| crystal | space group | case | functional | remark | result |
|---|---|---|---|---|---|
| BaCa2F6 | Immm | - | PBEsol | - | K0 75 GPa |
| boron monoselenide | No. 166 | (0001) biaxial strain, ε = +1% | MACE-MPA-0+D3(BJ) (machine-learned potential) | doubtful: it relaxed to a cell whose proportions differ from the given one's by over 8% | strain energy 2.393 meV/atom; average in-plane stress (σxx + σyy)/2 (tensile > 0) 2.043 GPa |
| Al2GaInN4 | No. 38 | - | r²SCANh | - | calculated min. direct gap 2.823 eV |
| BiMnLaO6 | No. 149 | - | HSE06 | not the ground state | max. atomic spin moment ms 2.753 μB |
| Hf3Se4Te2 | No. 164 | - | r²SCAN+rVV10 | - | mass density 7.546 g/cm3; average nearest-neighbor distance 2.716 Å; lattice parameter a 3.821 Å; lattice parameter c 19.26 Å; average nearest-neighbor distance at the 6-coordinate Hf site 2.740 Å |
| Cu3Ga2Al | P4/mmm | - | MACE-MPA-0 (machine-learned potential) | - | lowest optical phonon frequency at Γ (imaginary shown as negative) 73.89 cm-1 |
| Fe3Si | Fm-3m | -2.4% uniaxial strain along [001], other dimensions held | HISS | doubtful | strain energy -77.61 meV/atom; applied uniaxial stress (σ > 0 for tension) 1.670 GPa |
| Cd4S2SeTe | R3m | - | r2SCAN | without LO-TO splitting | highest-frequency Γ mode without LO–TO splitting 287 cm-1 |
| PbHg2SSe2 | No. 156 | - | r2SCAN | - | atomic volume 31 Å³/atom |
| TaPSe | No. 71 | - | BEEF-vdW | - | atomic volume 18 Å³/atom |
| CdSrK2Cl6 | No. 225 | - | MACE-MPA-0 (machine-learned potential) | - | atomic volume 33 Å³/atom |
| V2Mo | P-3m1 | - | r2SCAN | - | bulk resistivity at room temperature 18 micro-ohm cm |